{"compound": "Br4 H4 O1 S3 Zr4", "space_group": "R3m", "method": "DFT (LDA)", "remark": "doubtful: it includes the strain energy of another functional's geometry", "ΔE_mix vs. R3m ZrSHBr and R3m ZrOHBr [meV per atom]": 7.894}